formula; symmetry; method; result
Rb3Pb2Br3Cl4; Imm2; r²SCAN+rVV10; "electron density of states mass 1.1 m_e; effective density of conduction states at 300 K 2.9e+19 per cm³; distance to the next conduction band 0.22 eV; hole mass 0.46 m_e; hole density of states mass 1.0 m_e; effective density of valence states at 300 K 2.5e+19 per cm³"
Y5Pd4Zn; P4/mmm; r2SCAN; bulk modulus 88 GPa
RbCeFeS3; Cmcm; r²SCAN+rVV10; formation energy -1.6 eV per atom
BaLu2Te4; Pnma; r²SCAN+rVV10; "nearest neighbours (Lu–Te) 2.98 Å; nearest neighbours (Ba–Te) 3.50 Å"
BaLaIn2Sn2; P-3m1; r2SCAN; "colour CIELAB (L*) 74; colour CIELAB (a*) 0.00; colour CIELAB (b*) -1; colour CIELAB (C*) 1"
CaN; C2/m; r2SCAN; "elastic constant (C44) 42.4 GPa; elastic constant (C55) 38.2 GPa; elastic constant (C66) 24.9 GPa; elastic constant (C15) 14.0 GPa; elastic constant (C25) -1.1 GPa; elastic constant (C35) 27.8 GPa"
SrLu2F8; C2/m; r2SCAN; "quadrupole coupling size (Lu) 889 MHz; highest NQR line (Lu) 190 MHz"
NbPd2Te3; P21/m; HSE06; theoretical band gap with spin-orbit coupling 0.00 eV
CsAgO2; Cmcm; r2SCAN; "electron mass (along c) 0.85 m_e; electron mass (along a) 7.7 m_e"
Bi2Sb2Te3Se3; R3m; r²SCAN+rVV10; "hole mass (in the ab plane) 0.36 m_e; hole mass (along c) 0.37 m_e"
CrRh5Zn4; P4/mmm; r2SCAN; "states at the Fermi level per eV per atom of its element (Cr 3d) 0.73; states at the Fermi level per eV per atom of its element (Rh 4d) 0.69; states at the Fermi level per eV per atom of its element (Zn 3d) 0.019"
BaPt5Si2; Immm; r2SCAN; "mean Bader basin volume (Ba) 22.4 Å³; mean Bader basin volume (Pt) 20.1 Å³; mean Bader basin volume (Si) 9.6 Å³"
Ba8AsP3Cl4; R-3m; r²SCAN+rVV10; "electron mass (in the ab plane) 0.49 m_e; electron mass (along c) 0.46 m_e"
NaTl3Zn2F8; P-3m1; r2SCAN; "field gradient Vzz (Na) -0.92 ×10²¹ V/m²; field gradient's asymmetry (Na) 0.00; quadrupole coupling size (Na) 2.30 MHz; highest NQR line (Na) 1.15 MHz; field gradient Vzz (Zn) -2.18 ×10²¹ V/m²; field gradient's asymmetry (Zn) 0.00"
Na2CaCeF8; I-4m2; r²SCAN+SOC; "valence spin splitting 0.00 meV; conduction spin splitting 1 meV"
Li6O(PO4)Br; F-43m; r2SCAN; distance to the next valence band 0.00 eV
CaPd; Cmcm; r2SCAN; "reflectance (450 nm) 45 %; reflectance (550 nm) 50 %; reflectance (633 nm) 58 %; reflectance (650 nm) 60 %"
CaCoSi3; Cmmm; r2SCAN; states at the Fermi level 0.50 per eV per atom
Ca2NiPoO6; P21/c; r²SCAN+U; sizes of spin moments (with spin-orbit coupling, Ni) 1.67 μB
Tl4Sb2S5; Cm; r²SCAN+rVV10; "electrons per atom (filled shells, S 3p) 4.6; band centre from the valence band top (filled shells, S 3p) -2.46 eV"
Ti2Rh2BiSb; Pm; r²SCAN+SOC; "valence spin splitting 0.00 meV; conduction spin splitting 0.00 meV"
Zr4CoBi; P21/m; r2SCAN; net magnetic moment 0.0 μB per atom
Fe4Ni15Pt; P4/mmm; r2SCAN; site moments (Pt) 0.24 μB
AgV4Se8; C2/m; r2SCAN; formation energy -0.8 eV per atom